## (110) orthorhombic SnInAgS4 surface in Imma
r2SCAN+rVV10 results
surface energy: 0.56 J/m²

## (111) orthorhombic W3TaB4 surface in Pmm2
GGA-PBEsol results
surface energy: 2.85 J/m²

## (331) cubic Cd4TeSe3 surface in P-43m
r2SCAN+rVV10 results
surface energy: 0.54 J/m²

## (010) RhHoO3 perovskite surface
r²SCAN results
remark: may be polar
surface energy: 2.18 J/m²

## BiNbO4 in Pnna, (100) surface
r2SCAN+rVV10 results
surface energy: 0.98 J/m²

## cubic SrTiO3 in Pm-3m, (001) surface
r2SCAN+rVV10 results
surface energy: 1.46 J/m²

## LaGeSe3 in P21/c, (110) surface
r2SCAN+rVV10 results
surface energy: 0.54 J/m²

## (0001) trigonal MnI2 surface in P-3m1
r2SCAN+rVV10 results
surface energy: 0.11 J/m²

## (20-1) monoclinic InMg2AgSe4 surface in Cm
r²SCAN results
surface energy: 0.42 J/m²

## (111) orthorhombic CuPdY surface in Pmma
r²SCAN results
surface energy: 1.09 J/m²

## Bi2TeS5 in P21/m, (001) surface
r2SCAN+rVV10 results
surface energy: 0.26 J/m²

## (11-20) hexagonal SnPd2Sb surface in P-6m2
r²SCAN results
surface energy: 1.01 J/m²

## (11-20) hexagonal ReSc6Sb2 surface in P-62m
r2SCAN+rVV10 results
surface energy: 1.29 J/m²

## (11-20) hexagonal Ru2ZrBa3O9 surface in P63/mmc
r²SCAN results
surface energy: 1.35 J/m²

## Na6LiBa2 in C2/m, (20-1) surface
r2SCAN+rVV10 results
remark: perhaps lowered by a distortion
surface energy: 0.32 J/m²

## (012) orthorhombic Ni3LaB surface in Imma, no spin
r2SCAN+rVV10 results
surface energy: 1.90 J/m²

## (001) triclinic WSb2O6 surface in P-1
r²SCAN results
surface energy: 0.38 J/m²

## (100) monoclinic SnZnCu2Te2Se2 surface in C2
r²SCAN results
surface energy: 0.31 J/m²

## (201) orthorhombic Sc4As3Se surface in Cmmm
r2SCAN+rVV10 results
surface energy: 0.84 J/m²

## (203) tetragonal IrTaTi4 surface in P4/mmm
r²SCAN results
surface energy: 2.27 J/m²

## HfTi12Sn3O32 in C2, (10-1) surface
r²SCAN results
surface energy: 1.62 J/m²

## (010) orthorhombic Sn4AuRb3 surface in Pmmn
r²SCAN results
surface energy: 0.22 J/m²

## (110) antifluorite Rb2O surface
r²SCAN results
surface energy: 0.28 J/m²

## MgAu2Ga in P63/mmc, (11-21) surface
r²SCAN results
surface energy: 1.03 J/m²

## (011) triclinic Cr8Sr7BaO32 surface in P1, no spin
r²SCAN results
surface energy: 0.38 J/m²

## (20-25) rhombohedral Ru3FeCe2 surface in R-3m
r2SCAN+rVV10 results
remark: perhaps lowered by a distortion
surface energy: 1.83 J/m²

## (011) orthorhombic CsN3O4 surface in Pca21
r²SCAN results
surface energy: 0.16 J/m²

## (100) orthorhombic Ag4Ba4Si2Te9 surface in Pbam
r²SCAN results
surface energy: 0.34 J/m²

## (010) orthorhombic Pt3Sr2 surface in Cmce
r²SCAN results
surface energy: 0.85 J/m²

## (111) monoclinic ZrBiO4 surface in P2/c
r²SCAN results
surface energy: 0.72 J/m²

## SnGeO4 in I41md, (110) surface
r²SCAN results
surface energy: 1.18 J/m²

## (110) B2 AlSc surface
r²SCAN results
surface energy: 1.31 J/m²